| compound | method | remark | Br-Si bond length in the transition state (breaking bond) [angstrom] | imaginary frequency of the transition state (magnitude, rigid slab) [cm^-1] | q_ads(TS), net Bader charge [e] | ZPE difference between transition state and initial state [eV] |
|---|---|---|---|---|---|---|
| bond scission in SiBr2* yielding SiBr* + Br* on Si-terminated TiSi(210) (axes chosen so that b < c < a) | rev-vdW-DF2 | - | 3.13 | 75 | -0.79 | -0.01 |
| dissociation of SiBrI2* into SiI2* and Br* on Si-terminated hexagonal MoSi2(10-11) | rev-vdW-DF2 | the surface itself rearranges | 2.88 | 101 | -0.51 | -0.02 |